{"formula": "PtTiO₄", "sg": "Cmmm", "xc": "r²SCAN+U", "share of the positive part of the expansion at 300 K that modes with a negative Grüneisen parameter cancel, by r2SCAN+U [%]": 8, "ratio of the lattice thermal conductivity to the linear expansion at 300 K in r2SCAN+U [MW/m]": 6.68}
{"formula": "Pt₂TiO₆", "sg": "Pbcn", "xc": "r²SCAN+U", "share of the positive part of the expansion at 300 K that modes with a negative Grüneisen parameter cancel, by r2SCAN+U [%]": 0.00, "mean linear thermal expansion at 300 K in the full quasi-harmonic approximation by r2SCAN+U [10⁻⁶/K]": 5.0}
{"formula": "SrMn2O3", "sg": "P-3m1", "xc": "r²SCAN+U", "share of the positive part of the expansion at 300 K that modes with a negative Grüneisen parameter cancel, by r2SCAN+U [%]": 0.00, "mean linear thermal expansion at 300 K in the full quasi-harmonic approximation by r2SCAN+U [10⁻⁶/K]": 16.2}